{"compound": "SiC (silicon carbide)", "space_group": "P63mc, No. 186", "system": "substitutional Se on the Si site at the (4,1) stacking fault on the (0001) plane, 4H, Zhdanov notation read toward the Si face, charge state 0, relative to the same defect on the bulk cubic site", "method": "PBEsol on rescaled r²SCAN geometries (VASP)", "remark": "not checked against measurements; a lower structure may be missing", "site energy at 0.3 Å from the fault center toward the cation face (cubic stacking) [eV]": 0.141, "site energy at 2.2 Å from the fault center toward the anion face (cubic stacking) [eV]": 0.152, "site energy at 4.7 Å from the fault center toward the anion face (cubic stacking) [eV]": 0.001}